GeS in R3m, no. 160 by DFT-PBE (remark: doubtful) → cell length c 10.03 Å